Simulation summary

Calculations on a single Ir adatom on monolayer h-BN with r²SCAN+rVV10 (remark: functionals disagree on its spin) yield a distance to the nearest B atom (at its lowest site) of 2.41 Å, a height above the clean surface's outermost atom (at its lowest site) of 1.91 Å, a Bader charge (at its lowest site) of -0.05 e and a magnitude of its Hirshfeld spin moment (at its lowest site) of 2.60 μB.